Calculated properties

Calculations on CaYO₂(NO₂) (#8) with HSE06 yield a calculated energy band gap of 3.78 eV.